formula, case, theory, remark, "min. d(N–Ru), adsorbate N to surface Ru [Å]"
NH on Ru(0001)-(1×1)-H with H in fcc hollow sites, "adsorbed without dissociation, 0.99/nm²", rev-vdW-DF2, "at best metastable, as a reacted form is lower in r2SCAN+rVV10; a bond of the surface opens", 2.00
NH on clean RuAl(110), "adsorbed without dissociation, 1.00/nm²", vdW-DF2, -, 2.10